DFT results

the elementary step HCOOH* + I* → HCOO* + HI* on Mo(111) was studied in harmonic transition-state theory on rev-vdW-DF2 (remark: this method missed its lab check on barriers), where its lg(kf/s⁻¹) at 200 °C, site-normalised, unit coverages equals -1.5, its lg(kf/s⁻¹) at 300 °C, site-normalised, unit coverages equals 1.0, its lg(kf/s⁻¹) at 400 °C, site-normalised, unit coverages equals 2.7 and its log10 of the reverse rate coefficient in s⁻¹ per surface site at 300 °C, for unit coverages of the reacting species equals 11.7.